Computed values

Crystal & Space group & Method & Surface energy per unit area [J/m2] \\
\hline
B4 Gd1 Mn1(041) & Pbam & DFT-r2SCAN & 2.2 \\
Cu19 Sn16(01$\bar{1}$) & P1 & DFT-r2SCAN & 0.8 \\